DFT results

C at the Si position (CSi) in alpha-trisilicon tetranitride (No. 159) (Wyckoff position 6c, coordinated by 4 N at an average distance of 1.74 Å) was studied in DD-RSH-CAM, where its (0/1-) CTL above the VBM equals 4.94 eV, its (0/1-) CTL below the CBM equals 2.31 eV, its (1-/2-) CTL above the VBM equals 5.51 eV and its (1-/2-) CTL below the CBM equals 1.74 eV.
Within rev-vdW-DF2 on r2SCAN+rVV10 geometries, one Cl2 molecule in amorphous Si4O5N2 (at one cell's lowest site, centred 2.42 Å from the nearest atom of the undisturbed glass, closest contact Cl to O 2.84 Å) (remark: not checked against measurements; a learned potential made the glass; for the intact gas, which may also react with the glass) is found to have an E_sol (vs. free gas, < 0 if bound) of -0.01 eV.
the gas-phase dipolar dissociation e⁻ + Ru(CO)₄(PH₃) → Ru(CO)₃(PH₃)⁻ + CO⁺ + e⁻ was studied in PBE0-D3(BJ)//ωB97X-D3(BJ) (remark: not checked against measurements), where its 0 K thermochemical limit for the reaction equals 14.00 eV.
Within HSE06 on r2SCAN geometries, an O atom (neighbours Ga at 1.90 Å (which has 3 O), Zn at 1.97 Å (4 O), In at 2.14 Å (5 O); 1.94 Å from the defect) at an O vacancy holding one H (charge -1; as H on metal; the missing O was bonded to 3 Ga; nearest metals Ga at 1.9 Å, Ga at 2.4 Å, Ga at 2.5 Å, Ga at 2.7 Å and Zn at 3.4 Å) in amorphous InGaZnO4 (cooled at 3 K/ps) (remark: such values missed their lab check; a learned potential made the glass; it may ionize in a larger cell; metals trap two of the electrons, and in HSE06 such forms are almost never as stable as charge +1; the sign means little, as η is near 1) is found to have a C_Q (e²qQ/h) of ¹⁷O of 4.62 MHz and an asymmetry ηQ of the quadrupole coupling tensor of 0.97.
Ge (Fd-3m) with In on 0.781% of the Ge sites (3.4×10²⁰ cm⁻³) (periodic array of neutral dopants, at the undoped r2SCAN lattice) was studied in r2SCAN meta-GGA, where its average linear lattice expansion if the cell were free to relax equals 0.127 % and its solute lattice expansion coefficient (linear strain per solute number density) equals 3.71 Å^3.
Within ωB97M-V//ωB97X-D3(BJ), the gas-phase dissociative ionization e⁻ + GeMe3(NEt2) → GeMe2(NEt2)⁺ + CH3 + 2 e⁻ (remark: not checked against measurements) is found to have a 0 K thermochemical limit for the reaction of 8.86 eV.
the gas-phase reaction ZrCl(OiPr)3 → Zr(OiPr)3 + Cl was studied in ωB97M(2)//PBE0-D3(BJ) (remark: not checked against measurements), where its DH_298 (bond dissociation enthalpy) equals 505.7 kJ mol⁻¹.
SiH₃SiHSiH₃(a) → SiH₃SiH(a) + SiH₃(a) on the (110) face of CsCl-prototype RuSi terminated by both Ru and Si was studied in RPBE//rev-vdW-DF2 (remark: a bond is so stretched that an adsorbate may be little more than its pieces; the surface itself rearranges; only an estimate, as no saddle converged), where its Ea from the adsorbed reactant equals 0.76 eV.